First-principles data

[LDA] LaZnSb₂ [P4/nmm, tetragonal]: theoretical band gap = 0.00 eV
[PBEsol] ordered Hf₀.₅Zr₀.₅C [R3̄m, rhombohedral], +3% biaxial strain parallel to (0001), zero out-of-plane strain: theoretical band gap = 0.00 eV